Simulation summary

According to SevenNet-0+D3(BJ) (machine-learned potential), HgCdZn2TeSe3 [Cm, monoclinic] has a G_VRH of 12.44 GPa, an E_Hill of 34.53 GPa, a highest Γ-point phonon frequency of the simulation cell of 191.7 1/cm, an energy of mixing ΔE_mix (reference states: Zn2CdHgSe4 and Zn2CdHgTe4, both in space group I-42m) of 6.687 meV atom⁻¹, a VRH Poisson's ratio of 0.388 and a longitudinal wave velocity of the polycrystalline aggregate of 3.321 km/s.

According to r2SCAN, a La substitutional on Ba in Ga3CuBa2Ge4 [P-4m2, tetragonal] (doped with 10% lanthanum) (remark: doubtful) has a D(E) averaged from about 0.4 eV below to about 0.4 eV above EF of 0.260 states/eV per atom.

At the PBEsol level, a neutral Fe monovacancy in Co3Fe [I4/mmm, tetragonal] (Co-rich limit, 32-atom supercell) shows a defect formation enthalpy ΔHf of 2.26 eV.

At the PBEsol level, a neutral Zn antisite on the Au site (site 2 of 6) in Zn2Au10Sr [P-1, triclinic] (26-atom host supercell, chemical potentials taken from the elemental phases) shows a defect formation enthalpy ΔHf of -0.56 eV.

At the evGW@r2SCAN level, a neutral Ti monovacancy in TiCs2Br5I [I4mm, tetragonal] (simulation box of 36 atoms) shows a computed width of the largest electronic gap close to EF of 4.159 eV and a computed HOMO-LUMO gap of 4.159 eV.

At the r2SCAN level, a neutral Mg vacancy in K2MgC2O6 [R-3m] (44-atom cell) shows a M_tot per cell of 2 μ_B and a max. atomic spin moment ms of 0.089 μ_B.

According to SCAN+rVV10, Sn5PbTe6(010) [C2/m, monoclinic] (film thickness 6.7 Å) has a computed electronic band gap of 0.00 eV.

According to rev-vdW-DF2, the (110) surface of Zr2AsN [P4/mmm] (7.6 Å film) (remark: doubtful) has a D(E) averaged from about 0.2 eV below to about 0.2 eV above EF of 0.515 states/eV per atom.

According to r2SCAN, a neutral S monovacancy (site 3 of 3) in Pb6S5Te [P-3m1, trigonal] (simulation box of 36 atoms) has a mean outward displacement of first-shell atoms from the defect site of -0.070 Å and a greatest distance moved by any host atom of 0.093 Å.

At the r2SCAN level, AlIn2Sb3(010) [Pmmn, orthorhombic] (film thickness 11.7 Å) (remark: doubtful: it includes the strain energy of another functional's geometry) shows a specific surface energy of 0.38 J m-2.

According to PET-OMAD-S (machine-learned potential), HgCdZn2As8 [C222, orthorhombic] has a ΔEf of -0.02 eV/atom.

According to HSE06, ScGdSi(100) [I4/mmm, tetragonal] (film thickness 8.3 Å) has a computed electronic band gap of 0.00 eV.

According to HSE06, the (110) surface of CoAg3Zn4 [P4/mmm] (8.0 Å film) has a magnetic moment of 0.22 μB per atom.

According to EAM (force field), Al4Pt9Pd3 [Amm2, orthorhombic] (remark: doubtful) has a transverse elastic wave velocity in the polycrystal of 1.989 km/s and a Debye temperature from elastic constants of 271.6 K.

At the r2SCAN level, a neutral C monovacancy (site 4 of 5) in NbSi4C5 [R3m, rhombohedral] (simulation box of 40 atoms) shows a mean outward displacement of first-shell atoms from the defect site of -0.004 Å and a greatest distance moved by any host atom of 0.244 Å.

According to HISS, SnZrO4(010) [C2/c, monoclinic] (film thickness 10.6 Å) has a computed electronic band gap of 5.84 eV.

At the r2SCAN level, BiNiBa2O6 [I4/mmm, tetragonal] shows a volume per atom of 13.7 Å^3/atom.

According to PBEsol0, FeRb2I4 [P21, monoclinic] (remark: doubtful) has a computed width of the largest electronic gap close to EF of 3.974 eV.

At the optB88-vdW level, a (111) slab of Tl3Sr (slab thickness of about 8 Å) (remark: doubtful: the k-mesh, or the interpolation on it, may be too coarse) shows a D(E) averaged from about 0.2 eV below to about 0.2 eV above EF of 0.802 states/eV per atom.

According to vdW-DF-cx, ZnBeTe2(110) [I-42d, tetragonal] (film thickness 10.3 Å) (remark: doubtful: it includes the strain energy of another functional's geometry) has a specific surface energy of 0.51 J m-2.

According to B1WC, a neutral Y antisite on the Sc site in ScY3O6 [Cmc21, orthorhombic] (simulation box of 40 atoms) has a computed width of the largest electronic gap close to EF of 5.279 eV and a computed HOMO-LUMO gap of 5.279 eV.

According to PET-OMAD-S (machine-learned potential), a Ge substitutional on As in AlIn3AsSb3 [Amm2, orthorhombic] (1 out of 4) has an energy of substitution of 0.92 eV.

At the HSE06 level, Sn2CaK2S4(010) [C2/m, monoclinic] (film thickness 4.0 Å) shows a CBM depth below vacuum of 2.82 eV.

According to HSE06, BiK2Rb(11-20) [P-6m2, hexagonal] (film thickness 9.3 Å) (remark: doubtful: the gap is so narrow that the bands may be crossed or inverted) has a computed electronic band gap of 0.06 eV.